According to HSE06 on r2SCAN geometries, an O atom (bonded to 2 In and 1 Ga; to 2 In, 1 Ga and 1 Zn without the defect; 3.46 Å from the defect) at interstitial H (charge +1; as a hydroxyl; nearest metals Zn at 2.6 Å, Zn at 2.6 Å, Zn at 2.7 Å, In at 2.9 Å and Ga at 3.1 Å) in a-InGaZnO4 obtained at a quenching rate of 270 K ps⁻¹ (remark: such values missed their lab check; a learned potential made the glass) has a ¹⁷O quadrupole coupling constant (C_Q) of 3.18 MHz. At the HSE06 on r2SCAN geometries level, an O atom (bonded to 3 In and 1 Ga at 1.89 to 2.29 Å) in amorphous In-Ga-Zn-O (In:Ga:Zn = 10:1:1) (pristine structure from quench run 2) (remark: such values missed their lab check; a learned potential made the glass) shows a ¹⁷O quadrupole coupling constant (C_Q) of -2.14 MHz. At the PBEsol level, migration of the Ga interstitial in alpha-alumina [R-3c, rhombohedral] (path: the lowest for long-range travel, charge +3) (remark: not checked against measurements) shows an E_mig of 2.72 eV. According to r2SCAN+rVV10, monoclinic (P21/c) ZrO2 with uncompensated vacancies on 1.56% of the O sites (clamped to the polar phase's (001) plane at 0% biaxial strain, in its own lowest orientation, Zr32O63 cell) has an average Z*_Born(Zr) of 5.26 e and an average Z*_Born(O) of -2.67 e. According to ωB97X-D3(BJ), the complex of NiHCl with AlH2Cl formed when NiCl2 and AlH3 exchange ligands in the gas phase (triplet spin state) has an Al–Cl distance (bond formed in the reaction) of 2.19 Å and a Mayer bond order (MBO) of the Al–Cl bond created during the reaction of 0.88. According to optB88-vdW//r2SCAN+rVV10, 1-hexyne adsorbed on bare Cu(111) (0.88 nm² cell) (remark: not checked against measurements) has a molecular adsorption energy (negative if bound) of -1.49 eV. According to binary-encounter-Bethe (BEB) theory on Hartree-Fock orbitals with an ωB97M-V threshold, gaseous Rh(NMe2)3 (name: tris(dimethylamido)rhodium) (remark: not checked against measurements; Hartree-Fock's electronic state may differ from DFT's) has a total EI cross section (50 eV) of 27.1 Å², a total EI cross section (70 eV) of 28.9 Å², a total EI cross section (100 eV) of 28.4 Å², a total EI cross section (200 eV) of 22.9 Å², a total EI cross section (500 eV) of 13.6 Å² and a total EI cross section (1000 eV) of 8.29 Å². At the r2SCAN+rVV10 level, clean GaN(10-10) with adsorbed Cl2 (molecularly adsorbed at 1.01 per nm²) (remark: not checked against measurements; at best metastable, as a reacted form is lower in r2SCAN+rVV10) shows an adsorption energy, defined as E(adsorbate/surface) − E(surface) − E(free adsorbate) of -0.91 eV. At the rev-vdW-DF2 level, the reaction of adsorbed MoO2Br2 with adsorbed Si(CH3)3 to form adsorbed MoO2Br and SiBr(CH3)3 on Mo(110) (remark: this method missed its lab check; the saddle is only one stage's, and another may be higher; DFT didn't follow the whole path) shows an E_TS − E_IS, with the reactants adsorbed separately as the initial state of 2.33 eV. At the RPBE//rev-vdW-DF2 level, the reaction Ti(N(CH3)2)4* + H* → Ti(N(CH3)2)3* + HN(CH3)2* on Si-terminated C54-TiSi2(111) (remark: a lower path, on which other bonds change too, may exist; the barrier may be far too high, as the path may not begin at the reactant's lowest pose; only an estimate, as no saddle converged) shows an E_TS − E_IS, with the reactants adsorbed separately as the initial state of 0.80 eV. According to RPBE on r2SCAN+rVV10 geometries, Ir adatom on free-standing graphene with a divacancy (remark: the same calculation in r2SCAN+rVV10 missed its lab check) has a binding energy at the most stable site, relative to the free atom (positive = bound) of 7.09 eV, a transition-state energy relative to the isolated atom, for passage through the sheet of -6.13 eV, an energy of the lowest-energy site referenced to the adatom on the pristine sheet of -6.44 eV and an E_TS for penetration vs. adatom on the pristine sheet of -5.48 eV. At the PBEsol level, monoclinic (P21/c) HfO2 with Ti on 12.5% of the cation sites (clamped to the polar phase's (111) plane at 0% biaxial strain, in its own lowest orientation, one quasi-random Hf28Ti4O64 cell) (remark: not checked against measurements) shows a calculated band-gap energy (counting any defect levels) of 3.10 eV.